First-principles data

a film of rhombohedral PtCoO<sub>2</sub>(11-20) on tetragonal Na<sub>4</sub>OI<sub>2</sub>(001) was studied in r2SCAN+rVV10 with HSE06 band edges (remark: this method failed a lab check: a barrier's change between two metals on one substrate), where its n-type SBH equals 2.21 eV and its p-type SBH equals 1.52 eV.
a cubic NaBr(110)/cubic CdSe(110) stack, coincidence cell 3 was studied in r2SCAN+rVV10 with HSE06 band edges, where its E<sub>v</sub>(NaBr) - E<sub>v</sub>(CdSe) equals -1.65 eV and its E<sub>c</sub>(NaBr) - E<sub>c</sub>(CdSe) equals 2.29 eV.
an a-Ca<sub>0.6</sub>Ta<sub>0.4</sub>O<sub>1.6</sub> gate dielectric on GaN was studied in r2SCAN with hybrid band edges (remark: a learned potential made the glass; this method failed a lab check: barrier for electrons), where its conduction band offset (Ca<sub>0.6</sub>Ta<sub>0.4</sub>O<sub>1.6</sub> relative to GaN) equals 1.79 eV.
Within r2SCAN+rVV10, the rhombohedral Al<sub>2</sub>O<sub>3</sub>(01-12)/cubic BAs(110) interface is found to have a W<sub>sep</sub> of 1.10 J m-2, a shortest interatomic distance across the interface of 1.50 Å and an interface dipole Δ of -1.75 eV.